Simulation summary

Within DFT (PBEsol), calcium metagermanate perovskite(100) surface (#62) (thickness t = 5.3 Å) is found to have a γ_surf of 0.9 J/m2.
Within DFT (PBEsol), Sb1 Zr1(010) surface (#63) (thickness t = 15.6 Å) is found to have a γ_surf of 1.0 J/m2.
Within optB88-vdW, Mo1 W1(010) surface (#67) (thickness t = 8.9 Å) (remark: doubtful: it includes the strain energy of another functional's geometry) is found to have a γ_surf of 3.2 J/m2.
Ag1 Ba1 Pd1 Zn1(11-20) surface (#160) (thickness t = 4.5 Å) was studied in r2SCAN meta-GGA, where its γ_surf equals 0.7 J/m2.
The (110) surface of PtCuAl (F-43m) (6.1 Å film) was studied in optB88-vdW (remark: doubtful: it includes the strain energy of another functional's geometry), where its γ_surf equals 1.3 J/m2.
The (100) surface of FeIr2Ni (I-4m2) (7.3 Å film) was studied in r2SCAN meta-GGA (remark: doubtful: it includes the strain energy of another functional's geometry), where its γ_surf equals 2.6 J/m2.
Within optPBE-vdW, Co1 P2 Ru1(001) surface (#11) (thickness t = 17.3 Å) (remark: doubtful: it includes the strain energy of another functional's geometry) is found to have a γ_surf of 1.6 J/m2.
Within mBEEF, the (110) surface of Sc2HfIn (P4/mmm) (6.9 Å film) (remark: doubtful: it includes the strain energy of another functional's geometry) is found to have a γ_surf of 1.2 J/m2.
Within PET-OMAD-S (machine-learned potential), Mo3 Nb1 V1(001) surface (#63) (thickness t = 6.6 Å) is found to have a γ_surf of 2.8 J/m2.
Ni1 Pt1(11-20) surface (#156) (thickness t = 6.7 Å) was studied in DFT (PBEsol), where its γ_surf equals 2.4 J/m2.
Fe4 Ni1 Pd3(010) surface (#12) (thickness t = 5.4 Å) was studied in HSE06 hybrid DFT (remark: doubtful: it includes the strain energy of another functional's geometry), where its γ_surf equals 1.7 J/m2.
Within r²SCAN+SOC, the (010) surface of CdZn3S4 (Cm) (7.7 Å film) (remark: doubtful: it includes the strain energy of another functional's geometry) is found to have a γ_surf of 0.4 J/m2.
N1 O1 Sc2(001) surface (#15) (thickness t = 4.4 Å) was studied in HSE06 hybrid DFT (remark: doubtful: it includes the strain energy of another functional's geometry), where its γ_surf equals 1.3 J/m2.
Within CHGNet 0.3.0 (machine-learned potential), Ge3 Ni2 O8(110) surface (#12) (thickness t = 14.6 Å) is found to have a γ_surf of 0.8 J/m2.
Within MEAM (force field), the (100) surface of PdNi4 (C2/m) (3.6 Å film) is found to have a γ_surf of 1.7 J/m2.
The (010) surface of TiRu3Al2 (Cmmm) (19.0 Å film) was studied in DFT (PBEsol), where its γ_surf equals 2.5 J/m2.